r2SCAN predicts that rhombohedral NiCu (R-3m) has a magnetization M of 0.00 μB per atom.
r2SCAN predicts that tetragonal Mg2Co2In (P4/mbm) has a magnetization M of 0.00 μB per atom.
r2SCAN+U+rVV10 predicts that trigonal TlNiInBr6 (P312) has a magnetization M of 0.00 μB per atom.
r2SCAN+U gives trigonal Ba3CeMn2O9 (P-3m1) a magnetization M of 0.00 μB per atom.